DFT results

formula, symmetry, case, method, result
β-diniobium carbide, -, "substitutional N on the C site (NC) (site 2 of 2), 1 in 9", r2SCAN meta-GGA, a-axis length 5.421 Å; unit-cell edge length c 4.942 Å; ⟨d⟩ from the doped site to its 6 NNs 2.174 Å; relative change in volume per atom -0.463 %
KCsSb3, "Fmmm, #69", "substitutional Sr on the K site (SrK), 1 in 6", r2SCAN meta-GGA, a-axis length 9.027 Å; b 10.78 Å; unit-cell edge length c 17.83 Å; ⟨d⟩ from the doped site to its 10 NNs 3.668 Å; relative change in volume per atom -3.048 %